Calculated properties

Compound, Case, Functional, Remark, Quadrupole coupling C_Q of ¹¹⁵In [MHz], Field-gradient asymmetry η
"InGaZnO4 (amorphous, quench rate = 3 K/ps)", "In atom (bonded to 6 O; to 5 O without the defect; 3.48 Å from the defect) at interstitial H (charge -1; as H on metal; nearest metals Zn at 1.6 Å, Zn at 1.8 Å, Ga at 3.0 Å, Zn at 3.4 Å and Zn at 3.4 Å)", DFT-r2SCAN, "such values missed their lab check, which had only other elements; a learned potential made the glass; usually not the lowest form at this charge; includes a lasting rearrangement of the glass", 263, 0.55